{"compound": "HfZrO4", "space_group": "Pc", "system": "C on O's site next to N on O's site, polar orthorhombic phase, Hf and Zr in alternate (001) planes, charge +1, on the O site with 2 Hf at 2.12 to 2.24 Å and 2 Zr at 2.15 to 2.26 Å and the O site with 2 Hf at 2.13 to 2.25 Å and 2 Zr at 2.13 to 2.26 Å, atom: Zr with 5 O at 2.04 to 2.28 Å, 1 N at 2.17 Å and 1 C at 2.20 Å, 2.2 Å from the defect", "method": "r²SCAN ΔSCF", "remark": "such values missed their lab check, which had only other elements", "Zr 3d core-level binding energy shift from the defect-free crystal [eV]": -1.16, "initial-state term of ΔE_B(Zr 3d) (defective minus perfect crystal) [eV]": -0.87, "final-state relaxation contribution to the Zr 3d BE shift from the perfect-lattice value [eV]": -0.29}
{"compound": "orthorhombic Hf0.5Zr0.5O2(100)/amorphous SiO2 stack", "system": "Zr atom (bonded to 6 O at 1.99 to 2.20 Å; 2.4 Å from the defect's centre; 3.8 Å into the orthorhombic Hf0.5Zr0.5O2 from the interface) at an O vacancy (charge +2; 3.0 Å into the orthorhombic Hf0.5Zr0.5O2 from the interface) in a stack", "method": "HSE06 ΔSCF", "remark": "atoms' shifts narrowly missed their lab check; one small model of the interface; the alloy is an ordered stand-in", "Zr 3d binding energy shift with respect to the same atom without the defect [eV]": 0.46}
{"compound": "monoclinic zirconium oxide", "system": "chlorine at the oxygen position complexed with carbon at the oxygen position, charge -1, on the O site with 4 Zr at 2.15 to 2.27 Å and the O site with 3 Zr at 2.05 to 2.16 Å, atom: Zr with 5 O at 2.12 to 2.22 Å, 1 C at 2.19 Å and 1 Cl at 2.43 Å, 2.2 Å from the defect", "method": "r²SCAN ΔSCF", "remark": "such values missed their lab check, which had only other elements", "Zr 3d core-level binding energy shift from the defect-free crystal [eV]": -1.21, "initial-state term of ΔE_B(Zr 3d) (defective minus perfect crystal) [eV]": -0.81, "final-state relaxation contribution to the Zr 3d BE shift from the perfect-lattice value [eV]": -0.40}
{"compound": "alpha-quartz SiO2", "space_group": "P3221", "system": "Zr on Si's site next to a vacancy of O, charge 0, atom: Zr with 3 O at 1.92 to 1.94 Å, part of the defect", "method": "PBEsol ΔSCF on r²SCAN geometries", "remark": "such values missed their lab check, which had only other elements", "Zr 3d BE shift referenced to the zirconium-on-silicon defect with charge 0 [eV]": -0.16}
{"compound": "zircon-type ZrSiO4", "system": "nitrogen at the oxygen position, charge -1, atom: Zr with 1 N at 2.03 Å and 7 O at 2.15 to 2.35 Å, 2.0 Å from the defect", "method": "PBEsol ΔSCF on r²SCAN geometries", "remark": "such values missed their lab check, which had only other elements", "Zr 3d core-level binding energy shift from the defect-free crystal [eV]": -1.06}
{"compound": "amorphous Al2O3 with an amorphous ZrO2 overlayer", "system": "Zr atom (bonded to 6 O at 2.00 to 2.73 Å; 2.0 Å from the defect's centre; 0.5 Å into the amorphous ZrO2 from the interface) at an O vacancy (charge 0; 0.6 Å into the amorphous ZrO2 from the interface) in a stack", "method": "PBEsol ΔSCF on HSE06 geometries", "remark": "atoms' shifts narrowly missed their lab check; one small model of the interface", "Zr 3d binding energy shift with respect to the same atom without the defect [eV]": -0.76, "initial-state Zr 3d binding energy shift relative to the same atom in the defect-free structure [eV]": -0.30, "final-state contribution to the Zr 3d core-level shift relative to the same atom without the defect [eV]": -0.46}
{"compound": "monoclinic ZrO2(010) between TiN(001) electrodes with 5.5 more O per nm²", "system": "Zr atom (bonded to 6 O at 2.05 to 2.15 Å; 3.5 Å from the defect's centre; 3.4 Å into the monoclinic ZrO2(010) from the electrode's outer plane) at La on Zr's site (2.8 Å into the monoclinic ZrO2(010) from the electrode's outer plane) in a stack", "method": "PBEsol ΔSCF on r²SCAN geometries", "remark": "atoms' shifts narrowly missed their lab check; one small model of the interface; includes a wider rearrangement of the stack; a final state screened by an electron from the metal, up to 1 eV under the poorly screened one; the shift's zero is unsure by a few tenths of an eV", "Zr 3d core-level binding-energy shift ΔE_B from the mean peak position 3 to 5.5 Å from the metal in monoclinic ZrO2(010) with the defect absent [eV]": -0.15, "initial-state contribution to the Zr 3d core-level shift relative to the average line 3 to 5.5 Å from the metal in defect-free monoclinic ZrO2(010) [eV]": -0.05, "final-state part of the Zr 3d CLS vs. the mean line in pristine m-ZrO2(010) at 3–5.5 Å from the metal [eV]": -0.10}
{"compound": "monoclinic hafnium dioxide", "space_group": "#14", "system": "oxygen self-interstitial complexed with zirconium at the hafnium position, charge -2, atom: Zr with 8 O at 2.08 to 2.52 Å, part of the defect", "method": "r²SCAN ΔSCF", "remark": "such values missed their lab check, which had only other elements; less sure, as charge may have moved towards the hole", "Zr 3d BE shift referenced to the zirconium-on-hafnium defect with charge 0 [eV]": -0.47, "final-state contribution to the Zr 3d core-level shift relative to Zr on the Hf site in charge state 0 [eV]": -0.11}